1. SnSiC2 (P-6m2), on the lattice of GeSiC2: rev-vdW-DF2 mean nearest-neighbour (NN) spacing 1.829 Å, average distance from the Sn site to its 3 nearest neighbors 1.829 Å
2. TaNbN2 (P-6m2): DFT (PBE) unit cell dimension a 2.972 Å, c-axis length 11.39 Å, mass density 11.51 g/cm^3, mean nearest-neighbour (NN) spacing 2.217 Å